When NaBGeO4 (space group I-4) is calculated with DFT-PBEsol, the electron band mass is 0.52 m_e.
We ran DFT-r2SCAN on monoclinic SrN3F (space group P21/m) and found that its electron band mass is 1.33 m_e.
We ran DFT-r2SCAN on orthorhombic Hf2Ti2N4SO (space group Amm2) (remark: doubtful) and found that its electron band mass is 0.36 m_e.
We ran DFT (LDA) on K2TiH6 (space group P-62m) and found that its electron band mass is 2.23 m_e.
When tetragonal BeZnSi2As4 (space group I-4) is calculated with N12 (remark: doubtful), the electron band mass is 0.48 m_e.
We ran HISS on monoclinic KRbLaYTe2S2 (space group P2/m) (remark: doubtful) and found that its electron band mass is 0.53 m_e.
We ran DFT-PBEsol on CsScS2 (space group P63/mmc) and found that its electron band mass is 0.52 m_e.
When triclinic BeZnIBr3 (space group P1) is calculated with TASK (remark: doubtful), the electron band mass is 1.28 m_e.
When rhombohedral NaNCO (space group R3m) (pressurized to 5 GPa) is calculated with DFT-PBEsol, the electron band mass is 0.62 m_e.
When NaSrSCl (space group R3m) is calculated with DFT-HSE06, the electron band mass is 0.36 m_e.
We ran DFT-r2SCAN on cubic Cs2SrZnBr6 (space group Fm-3m) and found that its electron band mass is 0.35 m_e.
When monoclinic BaSiTe3 (space group C2/m) is calculated with DFT (LDA) (remark: doubtful), the electron band mass is 0.74 m_e.
When HfTi3Si2C6 (space group P3m1) is calculated with GLLB-SC, the electron band mass is 0.92 m_e.
We ran DFT-PBEsol on RbClF2 (space group R-3m) and found that its electron band mass is 1.33 m_e.
When monoclinic Li2ThPbSe4 (space group P2/m) is calculated with r²SCAN+SOC, the electron band mass is 0.85 m_e.
We ran DFT-r2SCAN on orthorhombic Hg3Zn2Te5 (space group Imm2) (remark: doubtful: the gap is so narrow that the bands may be inverted) and found that its electron band mass is 0.03 m_e.
We ran BLYP on monoclinic BeZn3Te3S (space group Cm) and found that its electron band mass is 0.16 m_e.
We ran r²SCAN+rVV10 on cubic MgZrIrAl (space group F-43m) and found that its electron band mass is 1.26 m_e.
When rhombohedral Sr2AgO2I (space group R-3m) is calculated with DFT-PBEsol, the electron band mass is 0.54 m_e.
We ran WC on orthorhombic Rb2Li4PSb (space group Pmm2) and found that its electron band mass is 0.23 m_e.
We ran r²SCAN+rVV10 on Ag2CdSiSSe3 (space group Cm) and found that its electron band mass is 0.14 m_e.
We ran DFT-r2SCAN on trigonal Cd6S3Se2Te (space group P31m) and found that its electron band mass is 0.13 m_e.
We ran WC on rhombohedral Sr2AsCl (space group R-3m) and found that its electron band mass is 0.25 m_e.
We ran DFT-PBEsol on monoclinic Sr2CN2ClBr (space group Cm) and found that its electron band mass is 0.44 m_e.
We ran DFT-r2SCAN on cubic MgScIrGe (space group F-43m) and found that its electron band mass is 0.25 m_e.
When trigonal ScGa4AlSb6 (space group P3m1) is calculated with DFT-PBEsol (remark: doubtful), the electron band mass is 0.28 m_e.
We ran DFT-r2SCAN on tetragonal Cd2Zn3Te5 (space group I-4m2) and found that its electron band mass is 0.10 m_e.
We ran DFT-r2SCAN on La2SeSO6Cl2 (space group Pm) (remark: doubtful: two programs disagree under PBEsol) and found that its electron band mass is 3.50 m_e.
We ran GLLB-SC on trigonal TiSn3C4 (space group P3m1) and found that its electron band mass is 0.77 m_e.
We ran r²SCAN+SOC on orthorhombic Rb2PbBrI3 (space group Immm) and found that its electron band mass is 0.20 m_e.
When Sn3Te2I2 (space group C2/m) is calculated with r²SCAN+rVV10, the electron band mass is 0.23 m_e.
We ran rev-vdW-DF2 on cubic Cs2KIrBr6 (space group Fm-3m) and found that its electron band mass is 0.59 m_e.